Simulation summary

Crystal & System & Method & Remark & d$_{min}$(S_ads–Mo_surf) [Å] & Longest S–Mo bond length to the surface [Å] & Height above the topmost non-hydrogen atom of the adsorbate-free surface [Å] \\
\hline
clean Mo(110) surface & S atom (bonded to 4 Mo of the surface) of reacted H2S (split into S (on Mo) and 2 × H (on Mo)), adsorption density 0.89 nm⁻² & r2SCAN+rVV10 & other products may be lower & 2.39 & 2.75 & 1.7 \\